First-principles data

Q: What does r²SCAN+SOC give for KNa2Au3P2 (potassium sodium gold phosphide) (space group R-3m) (+3% shear strain between [1-100] and [0001])?
A: The total energy per atom referenced to zero strain is 1.168 meV/atom and the tangential stress is 0.543 GPa.

Q: What does GGA-PBEsol give for Al3AsSb2 (space group I-4m2) (-1.2% biaxial strain in the (001) plane)?
A: The total energy per atom referenced to zero strain is 2.211 meV/atom and the direction-averaged in-plane stress σip (positive for tension) is -1.100 GPa.

Q: What does TM give for Al4As4InSb (space group Imm2) (+1.5% biaxial strain in the (001) plane)?
A: The total energy per atom referenced to zero strain is 3.130 meV/atom and the direction-averaged in-plane stress σip (positive for tension) is 1.339 GPa.

Task: estimate the PET-OMat-S (machine-learned potential) result for CdZn4Se2Te3 (space group R3m) (+1% uniaxial strain along [1-100]).
Answer: total energy per atom referenced to zero strain 0.495 meV/atom and uniaxial stress (tension positive) 0.553 GPa

Q: What does PET-OMat-S (machine-learned potential) give for Al2InP2Sb (space group Cm) (+2.4% uniaxial strain along [100], other dimensions held)?
A: The total energy per atom referenced to zero strain is 5.258 meV/atom and the uniaxial stress (tension positive) is 2.743 GPa.

Task: estimate the r²SCAN+D4 result for Hg2Mg2Se3Te (space group P3m1) (+2% biaxial strain in the (0001) plane, other dimensions held).
Answer: total energy per atom referenced to zero strain 7.454 meV/atom and direction-averaged in-plane stress σip (positive for tension) 1.980 GPa

Q: What does OFR2 give for BeZnSe2 (space group P3m1) (-4.5% uniaxial strain along [0001])?
A: The total energy per atom referenced to zero strain is 17.88 meV/atom and the uniaxial stress (tension positive) is -6.524 GPa.

Q: What does rVV10 give for ScGeSbTe4 (space group R3m) (+3% biaxial strain in the (0001) plane)?
A: The total energy per atom referenced to zero strain is 11.29 meV/atom and the direction-averaged in-plane stress σip (positive for tension) is 1.877 GPa.

Q: What does r²SCAN+rVV10 give for zinc-blende BeSe (+1% biaxial strain in the (001) plane, other dimensions held)?
A: The total energy per atom referenced to zero strain is 1.899 meV/atom and the direction-averaged in-plane stress σip (positive for tension) is 1.832 GPa.

Task: estimate the r²SCAN result for GaAl5N6 (gallium aluminum nitride) (space group P3m1) (-3% uniaxial strain along [0001], other dimensions held).
Answer: total energy per atom referenced to zero strain 14.62 meV/atom and uniaxial stress (tension positive) -14.58 GPa

Q: What does optPBE-vdW give for MgZn5S4Se2 (space group P3m1) (+2% biaxial strain in the (0001) plane, other dimensions held)?
A: The total energy per atom referenced to zero strain is 7.031 meV/atom and the direction-averaged in-plane stress σip (positive for tension) is 2.624 GPa.

Q: What does r²SCAN give for orthorhombic Br3CsPb (+0.8% uniaxial strain along [001])?
A: The total energy per atom referenced to zero strain is 0.138 meV/atom and the uniaxial stress (tension positive) is 0.142 GPa.

Q: What does GGA-PBEsol give for InS (indium sulfide) (space group Pnnm) (+1.6% biaxial strain in the (001) plane, other dimensions held) (remark: doubtful: it relaxed to a cell whose proportions differ from the given one's by over 8%)?
A: The total energy per atom referenced to zero strain is 3.198 meV/atom and the direction-averaged in-plane stress σip (positive for tension) is 1.490 GPa.

Q: What does PET-OMat-S (machine-learned potential) give for TaVIr2O8 (tantalum vanadium iridium oxide) (space group Immm) (-1% biaxial strain in the (001) plane)?
A: The total energy per atom referenced to zero strain is 4.113 meV/atom and the direction-averaged in-plane stress σip (positive for tension) is -5.941 GPa.

Task: estimate the GGA-PBEsol result for c-BP (+3% shear strain between [110] and [001]).
Answer: total energy per atom referenced to zero strain 6.100 meV/atom and tangential stress 5.644 GPa

Q: What does GGA-PBEsol give for c-AsB (+2% uniaxial strain along [001])?
A: The total energy per atom referenced to zero strain is 4.142 meV/atom and the uniaxial stress (tension positive) is 4.961 GPa.